Calculated properties

LDA predicts that BiInMnZr6 (P-6, no. 174) (remark: doubtful: it includes the strain energy of another functional's geometry) has a mixing enthalpy with respect to P-62m Zr6MnIn2 and P-62m Zr6MnBi2 of 2.464 meV/atom.